Simulation summary

At the PET-OMat-S (machine-learned potential) level, Y$_2$Sc$_2$Ge$_2$N (space group I4/mmm) shows an elastic tensor component C$_{44}$ of 42.78 GPa, a VRH Poisson's ratio of 0.238, an aggregate compressional wave velocity V$_P$ of 5.693 km s⁻¹, a v$_t$ (polycrystal) of 3.336 km s⁻¹ and a Debye temperature from elastic constants of 404.4 K.
At the PBEsol level, HgZnSe$_2$ (space group I$\bar{4}$2d) shows an elastic tensor component C$_{44}$ of 28.89 GPa, a maximum zone-centre phonon frequency ω$_{max}$ of the modelled cell of 218.3 cm-1, a VRH Poisson's ratio of 0.341, an aggregate compressional wave velocity V$_P$ of 3.499 km s⁻¹, a v$_t$ (polycrystal) of 1.718 km s⁻¹ and a Debye temperature from elastic constants of 195.6 K.
According to PET-OMAD-S (machine-learned potential), Ti$_2$Pt$_2$GeSn (space group R3m) has an elastic tensor component C$_{44}$ of 54.86 GPa, a VRH Poisson's ratio of 0.328, an aggregate compressional wave velocity V$_P$ of 4.728 km s⁻¹, a v$_t$ (polycrystal) of 2.394 km s⁻¹ and a Debye temperature from elastic constants of 302.9 K.
According to MACE-MPA-0 (machine-learned potential), TaNbCo$_6$ (space group P4/mmm) has an elastic tensor component C$_{44}$ of 147.1 GPa, a VRH Poisson's ratio of 0.294, an aggregate compressional wave velocity V$_P$ of 6.033 km s⁻¹, a v$_t$ (polycrystal) of 3.260 km s⁻¹ and a Debye temperature from elastic constants of 470.8 K.
At the PET-OMat-S (machine-learned potential) level, HfAl$_2$ (space group P6/mmm) shows an elastic tensor component C$_{44}$ of 76.21 GPa, a VRH Poisson's ratio of 0.265, an aggregate compressional wave velocity V$_P$ of 5.130 km s⁻¹, a v$_t$ (polycrystal) of 2.901 km s⁻¹ and a Debye temperature from elastic constants of 368.7 K.
According to PET-OMAD-S (machine-learned potential), BaInP (space group P3m1) has an elastic tensor component C$_{44}$ of 33.51 GPa, a VRH Poisson's ratio of 0.258, an aggregate compressional wave velocity V$_P$ of 3.447 km s⁻¹, a v$_t$ (polycrystal) of 1.969 km s⁻¹ and a Debye temperature from elastic constants of 209.9 K.
At the PET-OMAD-S (machine-learned potential) level, TaNb$_2$N$_3$ (space group R32) shows an elastic tensor component C$_{44}$ of 189.1 GPa, a VRH Poisson's ratio of 0.237, an aggregate compressional wave velocity V$_P$ of 7.261 km s⁻¹, a v$_t$ (polycrystal) of 4.263 km s⁻¹ and a Debye temperature from elastic constants of 639.3 K.
At the PET-OMAD-S (machine-learned potential) level, ScNbV2P2 (space group I4mm) shows an elastic tensor component C$_{44}$ of 97.86 GPa and a VRH Poisson's ratio of 0.301.
According to PET-OMat-S (machine-learned potential), L10 TaIr has an elastic tensor component C$_{44}$ of 117.7 GPa, a VRH Poisson's ratio of 0.330, an aggregate compressional wave velocity V$_P$ of 4.529 km s⁻¹, a v$_t$ (polycrystal) of 2.280 km s⁻¹ and a Debye temperature from elastic constants of 301.2 K.
According to MACE-MPA-0+D3(BJ) (machine-learned potential), Y$_2$O$_2$BrI (space group P4mm) (remark: doubtful: it relaxed to a cell whose proportions differ from the given one's by over 8%) has an elastic tensor component C$_{44}$ of 31.76 GPa and a VRH Poisson's ratio of 0.217.
At the PBEsol level, Sn2Zn4SeTe5 (space group P3m1) shows an elastic tensor component C$_{44}$ of 25.17 GPa, a VRH Poisson's ratio of 0.331, an aggregate compressional wave velocity V$_P$ of 3.551 km s⁻¹, a v$_t$ (polycrystal) of 1.783 km s⁻¹ and a Debye temperature from elastic constants of 205.0 K.
At the PET-OMAD-S (machine-learned potential) level, Sn5Ge2Si3 (space group R3m) shows an elastic tensor component C$_{44}$ of 19.56 GPa, a VRH Poisson's ratio of 0.317, a theoretical Vickers hardness (H$_v$, empirical model) of 3.244 GPa, an aggregate compressional wave velocity V$_P$ of 4.012 km s⁻¹, a v$_t$ (polycrystal) of 2.079 km s⁻¹ and a Debye temperature from elastic constants of 229.5 K.
According to PET-OMat-S (machine-learned potential), Mg$_5$Sn$_3$Se$_8$ (space group R$\bar{3}$m) has an elastic tensor component C$_{44}$ of 34.72 GPa, a VRH Poisson's ratio of 0.266, an aggregate compressional wave velocity V$_P$ of 4.359 km s⁻¹, a v$_t$ (polycrystal) of 2.463 km s⁻¹ and a Debye temperature from elastic constants of 283.7 K.
At the MACE-MPA-0 (machine-learned potential) level, VAu$_3$ (space group P4/nmm) (remark: doubtful: it relaxed to a cell whose proportions differ from the given one's by over 8%) shows an elastic tensor component C$_{44}$ of 55.70 GPa and a VRH Poisson's ratio of 0.421.
At the MACE-MPA-0 (machine-learned potential) level, HfZrMo$_2$Ge$_2$ (space group I4mm) shows an elastic tensor component C$_{44}$ of 78.96 GPa and a VRH Poisson's ratio of 0.354.
According to WC, NaGeSb (space group P3m1) has an elastic tensor component C$_{44}$ of 12.78 GPa, a VRH Poisson's ratio of 0.251, an aggregate compressional wave velocity V$_P$ of 3.541 km s⁻¹, a v$_t$ (polycrystal) of 2.040 km s⁻¹ and a Debye temperature from elastic constants of 222.4 K.
At the PET-MAD-S 1.6 (machine-learned potential) level, MgCdSSe (space group P4/mmm) shows an elastic tensor component C$_{44}$ of 37.52 GPa, a VRH Poisson's ratio of 0.273, an aggregate compressional wave velocity V$_P$ of 4.971 km s⁻¹, a v$_t$ (polycrystal) of 2.778 km s⁻¹ and a Debye temperature from elastic constants of 335.9 K.
At the PET-MAD-S 1.6 (machine-learned potential) level, CsN3 (space group R-3m) shows an elastic tensor component C$_{44}$ of 0.85 GPa and a VRH Poisson's ratio of 0.412.
According to MACE-MPA-0 (machine-learned potential), CaCd$_4$Zn$_2$ (space group I4/mmm) has an elastic tensor component C$_{44}$ of 16.14 GPa and a VRH Poisson's ratio of 0.414.
At the PET-OMat-S (machine-learned potential) level, Zr$_4$Sn$_2$CN (space group P$\bar{3}$m1) shows an elastic tensor component C$_{44}$ of 82.98 GPa, a VRH Poisson's ratio of 0.269, an aggregate compressional wave velocity V$_P$ of 5.525 km s⁻¹, a v$_t$ (polycrystal) of 3.107 km s⁻¹ and a Debye temperature from elastic constants of 394.1 K.
According to PET-MAD-S 1.6 (machine-learned potential), AgMgSn (space group I4mm) has an elastic tensor component C$_{44}$ of 10.96 GPa, a VRH Poisson's ratio of 0.383, an aggregate compressional wave velocity V$_P$ of 3.389 km s⁻¹, a v$_t$ (polycrystal) of 1.478 km s⁻¹ and a Debye temperature from elastic constants of 180.3 K.
According to PET-MAD-S 1.6 (machine-learned potential), Li4NI (space group R-3m) has an elastic tensor component C$_{44}$ of 24.70 GPa, a VRH Poisson's ratio of 0.241, an aggregate compressional wave velocity V$_P$ of 4.755 km s⁻¹, a v$_t$ (polycrystal) of 2.777 km s⁻¹ and a Debye temperature from elastic constants of 366.6 K.
According to PET-OMAD-S (machine-learned potential), CdZn$_2$S$_3$ (space group I$\bar{4}$m2) has an elastic tensor component C$_{44}$ of 36.94 GPa, a VRH Poisson's ratio of 0.329, an aggregate compressional wave velocity V$_P$ of 4.854 km s⁻¹, a v$_t$ (polycrystal) of 2.450 km s⁻¹ and a Debye temperature from elastic constants of 296.8 K.
At the PET-OMat-S (machine-learned potential) level, FeCu$_2$Ga$_4$ (space group I4/mmm) shows an elastic tensor component C$_{44}$ of 50.67 GPa, a VRH Poisson's ratio of 0.319, an aggregate compressional wave velocity V$_P$ of 4.651 km s⁻¹, a v$_t$ (polycrystal) of 2.398 km s⁻¹ and a Debye temperature from elastic constants of 328.2 K.